DFT results

TiV2Ir [P42/mmc]
functional: HSE06 hybrid DFT
calculated energy gap: 0.00 eV